Compound  Symmetry  System  Method  Result
Si2CGe  Pmn21  (100) face, 6.7 Å thick film  PBE  mean distance to the nearest neighbour 1.985 Å; distance between the film's outermost nuclei 6.476 Å; shortest distance between two atoms 1.791 Å
CoNiGeSi  P21  (100) face, 9.2 Å thick film  PBEsol  work function 4.7 eV